Calculated properties

Si dangling bond bonded to two Si atoms and one Ge atom near the SiO2/strained Si0.5Ge0.5(001) interface, Si0.5Ge0.5 at the in-plane lattice constant of Si, 0.8 Å into the Si0.5Ge0.5 from interface 2, total charge 0, reaction: Si• + NH3 → Si-NH2 + H by r2SCAN+rVV10 (remark: one path at one site in one model; the bonds that change differ from those named; the released atom ends up bonded, not free; not checked against measurements) => energy of the transition state relative to the neutral dangling bond alone and NH3 in the gas 0.99 eV, energy of the final state relative to the neutral dangling bond alone and NH3 in the gas 0.13 eV